{"compound": "HfNi₂P₂", "space_group": "#164", "method": "r2SCAN+rVV10", "Drude plasma energy (mean over directions) [eV]": 5.438, "Drude plasma energy (in the basal plane) [eV]": 5.288, "Drude plasma energy (along c) [eV]": 5.724, "resistivity times mean free path, ρλ (mean over directions) [10⁻¹⁶ Ω m²]": 8.067, "resistivity times mean free path, ρλ (in the basal plane) [10⁻¹⁶ Ω m²]": 8.469, "resistivity times mean free path, ρλ (along c) [10⁻¹⁶ Ω m²]": 7.367}
{"compound": "Pd₂AgSn", "space_group": "#123", "method": "WC", "density of states within about 0.2 eV of the Fermi level [states/eV per atom]": 0.461}